{"compound": "Ru(acac)2(CO)2/purge/Al(CH3)3/purge cycle for thermal ALD of Ru on Ru(10-11)", "system": "doses: 10 Pa for 2 s then 100 Pa for 10 s, with 5 s purges, acac: acetylacetonate", "method": "a mean-field microkinetic model on r²SCAN+rVV10//rev-vdW-DF2 (worse than guessing on published processes)", "remark": "this model missed its lab check; the precursor already loosens a ligand as it lands; the model has no sink for the precursor's carbon, so any that stays limits growth; no growth of Ru, with solid Al2O3 favoured; that may be false, as this functional puts deposition too far uphill", "net GPC (Ru, 100 °C) [atoms/nm²]": 0.00, "net GPC (Ru, 200 °C) [atoms/nm²]": 0.00}
{"compound": "zircon-type hafnium(IV) silicate", "system": "Co atom occupying a Hf lattice site, M_tot = 4 μ_B at q = -1, M_tot = 3 μ_B at q = -2", "method": "DD-r²SCAN", "(−/2−) level relative to the valence band maximum [eV]": 3.08, "(−/2−) level's depth below the conduction band minimum [eV]": 5.51}
{"compound": "TaAs (tantalum monoarsenide)", "space_group": "I41md, No. 109", "system": "free-standing (001) nanofilm (thickness 0.59 nm), 4-atomic-layer asymmetric slab, ordered H adsorption on the Ta-terminated top side at 8.4 × 10¹⁴ atoms/cm², 300 K, conduction along the low-conductance in-plane <100> axis", "method": "RPBE on rescaled r²SCAN geometries", "remark": "not checked against measurements; functionals differ widely on its moments", "Sharvin conductance per width GSh/W at a Fermi-level offset of -0.2 eV [G₀/nm]": 2.99, "Sharvin conductance per width GSh/W at a Fermi-level offset of -0.1 eV [G₀/nm]": 3.10, "Sharvin conductance per width GSh/W at a Fermi-level offset of +0.1 eV [G₀/nm]": 2.52, "Sharvin conductance per width GSh/W at a Fermi-level offset of +0.2 eV [G₀/nm]": 2.15}
{"compound": "β-Ga2O3", "space_group": "C2/m", "system": "Pd on Ga's site, charge -1, spin 1, on the Ga site with 6 O at a mean 2.00 Å, about Cs symmetry, nucleus: Ga with 6 O at 1.89 to 2.09 Å, 3.06 Å from the atom with the most spin, mean of 2 alike", "method": "hybrid DFT (HSE06)", "⁶⁹Ga quadrupolar coupling constant CQ [MHz]": -7.74, "EFG asymmetry parameter η": 0.80, "atomic spin population (Voronoi partitioning) [electrons]": -0.001, "s contribution to the site's PAW-sphere spin magnetisation [electrons]": -0.001, "p-orbital spin population in the atom's PAW sphere [electrons]": -0.001}
{"compound": "MoS2 (moly disulfide)", "system": "PKA on the S sublattice, 2H, PKA with 3 Mo neighbours, 150 atoms, T = 0 K, r2SCAN+rVV10 lattice, direction [-1 0.04 0.96 0.42], 4° from the closest bond vector, passing 0.2 Å from the Mo atom 2.4 Å ahead", "method": "r²SCAN molecular dynamics", "max. PKA displacement (E_PKA = 6.91 eV) [Å]": 0.75, "max. PKA displacement (E_PKA = 11.9 eV) [Å]": 1.42, "max. PKA displacement (E_PKA = 17.2 eV) [Å]": 2.10, "max. PKA displacement (E_PKA = 20.6 eV) [Å]": 2.55, "max. PKA displacement (E_PKA = 22.6 eV) [Å]": 2.74, "max. PKA displacement (E_PKA = 24.8 eV) [Å]": 6.22}
{"compound": "acid hydrolysis of the Ge–O bond in the SiGe cluster model GeH(SiH3)2-OH by aqueous H3O⁺", "system": "associative attack at 1 molar etchant, with 3 more water molecules included explicitly", "method": "r²SCAN-D4/SMD//B3LYP-D4", "remark": "this method missed its lab check; the change with temperature is unreliable", "log₁₀(k_TST/s⁻¹) per bond (80 °C, [etchant] = 1 M)": 7.3, "log₁₀(k_TST/s⁻¹) per bond (160 °C, [etchant] = 1 M)": 6.8}
{"compound": "the gas-phase addition CrO2Cl2 + NH3 → Cr(NH2O)(OH)Cl2", "method": "PW6B95-D3(BJ)//ωB97X-D3(BJ)", "remark": "not checked against measurements", "ΔH of reaction at 298 K [kJ mol⁻¹]": -87.6}
{"compound": "nonpolar o-phase (Pbcn) Hf0.5Zr0.5O2 (111) film with 5 layers of metal ions and vacuum on both sides", "system": "hkl for a 4.9 × 5.7 × 5.2 Å cell, Hf/Zr planes alternating, 2 × (O → 2 F) per face per 48 Å²", "method": "r²SCAN+rVV10", "remark": "not checked against measurements", "relaxation of the metal-layer spacing d_1,2 compared with the bulk crystal (first layer on the side with the higher vacuum energy level) [%]": 0.7, "relaxation of the metal-layer spacing d_2,3 compared with the bulk crystal (first layer on the side with the higher vacuum energy level) [%]": 0.2, "relaxation of the metal-layer spacing d_3,4 compared with the bulk crystal (first layer on the side with the higher vacuum energy level) [%]": 0.2, "relaxation of the metal-layer spacing d_4,5 compared with the bulk crystal (first layer on the side with the higher vacuum energy level) [%]": 0.6}
{"compound": "clean InN(0001)-2×2 with In adatoms", "system": "reaction Ga(C2H5)3(g) → Ga(C2H5)2* + C2H5* (dissociative adsorption; Ga(C2H5)2 goes to the In adatom and C2H5 to the In rest atom) at an adatom and the nearest rest atom (bare In and bare In), 1.30 nm² cell", "method": "transition-state theory on r²SCAN+rVV10", "remark": "this method missed its lab check on barriers; a barrierless path may exist; a lower path may exist", "lg(k/s⁻¹), adsorbed state → TS, at 400 °C": 11.1, "lg(k/s⁻¹), adsorbed state → TS, at 550 °C": 11.4, "lg(k/s⁻¹), adsorbed state → TS, at 700 °C": 11.7}
{"compound": "non-crystalline In–Ga–Zn oxide with [In]:[Ga]:[Zn] = 1:1:4", "system": "Zn atom (bonded to 4 O; 2.51 Å from the defect) at an O vacancy with one H 4.2 Å away (charge -1; as H on metal; the missing O was bonded to 4 Zn; the metals nearest to the vacant site are Zn at 1.5 Å, Zn at 1.7 Å, In at 2.1 Å, Zn at 2.7 Å and Zn at 3.3 Å)", "method": "DFT (r2SCAN)", "remark": "such values missed their lab check; a learned potential made the glass; it may ionize in a larger cell; metals trap two of the electrons, and in HSE06 such forms are almost never as stable as charge +1", "⁶⁷Zn quadrupole coupling C_Q (eQV_zz/h) [MHz]": 21.8, "EFG asymmetry parameter η": 0.84}
{"compound": "N2H4(ads) → NH2NH(ads) + H(ads) on MeCp-covered Rh(211) (1.7 MeCp/nm²)", "system": "surface cell area 1.78 nm²", "method": "rev-vdW-DF2", "remark": "not checked against measurements; the layer has a lower arrangement that the search missed", "energy of reaction with all species adsorbed separately [eV]": -0.44}
{"compound": "CuAu-type InGaAs2", "system": "antisite In on the As sublattice, ordered alloy, ground-state structure in each charge state", "method": "hybrid DFT (HSE06)", "remark": "the spin is unsure; not checked against measurements", "(+1/0) charge transition level above the VBM at -1.5% hydrostatic volume change [eV]": 0.162, "(+1/0) charge transition level above the VBM at +1.5% hydrostatic volume change [eV]": 0.223, "thermodynamic transition level ε(+1/0) relative to the valence band maximum under +2% biaxial strain in the (001) plane [eV]": 0.416, "CTL (+1/0) from the valence band edge at -1% strain, uniaxial loading along [100] of the tetragonal unit cell, most favourable orientation [eV]": 0.080, "CTL (+1/0) from the valence band edge at +1% strain, uniaxial loading along [100] of the tetragonal unit cell, most favourable orientation [eV]": 0.198}
{"compound": "Al(CH3)3Cl* → Al(CH3)3* + Cl* on Al/Cu-terminated θ-CuAl2(101)", "method": "r²SCAN+rVV10//rev-vdW-DF2", "remark": "this method puts whole depositions too far uphill", "energy of reaction with all species adsorbed separately [eV]": -0.49}
{"compound": "O interstitial in amorphous Ga-Zn-O (Ga:Zn = 1:1)", "system": "average over sites", "method": "HSE06 (relaxed in HSE06)", "remark": "a learned potential made the glass; not checked against measurements; a lower hop is often missed", "lowest single-hop barrier (charge -2, the spare oxide ion moves on) [eV]": 0.85}
{"compound": "reactant-side complex (gas-phase ligand exchange, TaH3Br2 + BH3 → TaH4Br + BH2Br)", "system": "singlet state", "method": "ωB97X-D3(BJ)", "r_B–Br (bond formed during the reaction) [Å]": 3.60, "B–Br Mayer BO (bond made in the reaction)": 0.00}
{"compound": "bare (0001) face of beta-Si3N4", "system": "N atom (bonded to 2 C and Hf, and to Si of the surface; one of 3 alike) of intact adsorbed Hf(NEtMe)4, adsorbate coverage of 0.67 per nm²", "method": "PBEsol ΔSCF on r²SCAN+rVV10 geometries", "remark": "not checked against measurements; the surface is metastable, as it has a lower form; partly dissociated, with a bond stretched by over 18%", "N 1s BE shift with respect to N attached to 2 C and one Hf in gas-phase tetrakis(ethylmethylamino)hafnium [eV]": 1.75}
{"compound": "gas-phase reaction Al(CH3)2Cl + H2O2 → Al(CH3)(OOH)Cl + CH4", "method": "PBE0-D3(BJ)//ωB97X-D3(BJ)", "ΔH of reaction at 298 K [kJ mol⁻¹]": -141.6}
{"compound": "added Au atom in a-HfO2", "system": "net charge -1, Fermi energy at midgap, cell average over ground-state sites", "method": "DFT (r2SCAN)", "remark": "not checked against measurements; a learned potential made the glass; the glass settled further in some cells", "E_sol vs. bulk Au [eV]": 2.57, "formation energy with μ_Au set to the energy of an isolated Au atom [eV]": -0.86}
{"compound": "gas-phase reaction WO2ClF + HF → WO2F2 + HCl", "method": "PW6B95-D3(BJ)//ωB97X-D3(BJ)", "remark": "the same calculation in ωB97M-V missed its lab check on transition metals' reaction enthalpies", "ΔH of reaction at 298 K [kJ mol⁻¹]": -0.9}
{"compound": "bixbyite diindium trioxide", "space_group": "Ia-3, No. 206", "system": "N atom occupying an O lattice site, M_tot = 1 μ_B at q = 0, M_tot = 0 μ_B at q = -1", "method": "DFT (r2SCAN)", "remark": "the host also self-traps holes; such barriers missed their lab check, and real ones can be far lower", "Marcus hole-capture barrier, q = -1 [eV]": 0.06}
{"compound": "W on Hf's site beside a vacancy of S in free-standing monolayer 1T-HfS2", "method": "r²SCAN+rVV10", "remark": "depends on the cell's size; a lower bound, as the guest's own compounds aren't counted; not checked against measurements", "formation energy in charge state 0, Hf-rich conditions, with W in equilibrium with bcc W [eV]": 5.06, "formation energy in charge state 0, S-rich conditions, with W in equilibrium with bcc W [eV]": 2.46}
{"compound": "the reaction Ni(iPr-amd)2* → Ni(CH3CH(CH2)NC(CH3)NCH(CH3)CH3)(iPr-amd)* + H* on Al/Ni-terminated NiAl(110) precovered with 3.0 C2H5 per nm²", "system": "1.64 nm² cell, iPr-amd: N,N'-diisopropylacetamidinate", "method": "harmonic transition-state theory on r²SCAN+rVV10//rev-vdW-DF2", "remark": "the same calculation in rev-vdW-DF2 missed its lab check on clean surfaces' barriers; the surface itself rearranges; may be too fast, as any rise to the separated fragments isn't counted", "log10 of the forward rate constant in s⁻¹ at 200 °C": -2.6, "log10 of the forward rate constant in s⁻¹ at 300 °C": 0.1, "log10 of the forward rate constant in s⁻¹ at 400 °C": 2.0}
{"compound": "acid hydrolysis of the In–P bond in the InP cluster model In(OH)2(H2O)-PH2 by aqueous H3O⁺", "system": "microsolvated by 6 additional H2O, c(etchant) = 1 mol/L, bond hydrolysis", "method": "PBE0-D3(BJ)/SMD//B3LYP-D4", "remark": "this method missed its lab check; includes the metal's uptake of water; the metal may hold too few waters", "ΔG of the reactant complex vs. separated reactants (25 °C) [kJ mol⁻¹]": -40.6, "free energy ΔG at 25 °C of the first activated complex, for transfer of H, taking the separated reactants as zero [kJ mol⁻¹]": 26.8, "G(intermediate) − G(separated reactants) at 25 °C (bond intact, no new metal-bound group other than water) [kJ mol⁻¹]": -15.9, "relative Gibbs energy of the post-reaction complex (25 °C, separated reactants as zero) [kJ mol⁻¹]": -13.9}
{"compound": "non-crystalline In–Ga–Zn oxide with [In]:[Ga]:[Zn] = 4:1:1", "system": "In atom (neighbours O at 2.13, 2.14, 2.14, 2.23 and 2.27 Å; nearest metal Ga at 3.02 Å; 2.33 Å from the defect) at an O vacancy (charge +2; the missing O was bonded to 2 In and 1 Ga; nearest metals In at 2.3 Å, Ga at 2.6 Å, In at 2.8 Å, Zn at 3.0 Å and In at 3.8 Å)", "method": "DFT (r2SCAN)", "remark": "not checked against measurements; a learned potential made the glass; without the cell's charged background, about 0.2 eV higher per unit of positive charge; with the core hole its sign may differ", "initial-state indium 1s core-electron binding energy minus its mean value in the film without defects [eV]": 0.95, "initial-state ΔBE(In 1s) vs. the same atom without the defect [eV]": 0.79}